Computed values

| Compound | Symmetry | Case | Theory | Defect formation energy at the valence band maximum (q = +2) [eV] | Defect formation energy at the valence band maximum (q = +1) [eV] | Defect formation energy at the valence band maximum (q = 0) [eV] | Defect formation energy at the valence band maximum (q = -1) [eV] | Defect formation energy at the valence band maximum (q = -2) [eV] | Defect formation energy at the valence band maximum (q = -3) [eV] |
|---|---|---|---|---|---|---|---|---|---|
| 15R-SiC | R3m, No. 160 | Ni-on-Si substitution (Ni_{Si}), Wyckoff site 3a, (x, y, z) = (0, 0, 0), atomic chemical potentials minimizing the defect formation energy | r²SCAN with HSE06 band edges | 3.14 | 3.47 | 4.28 | 5.63 | 8.29 | 11.89 |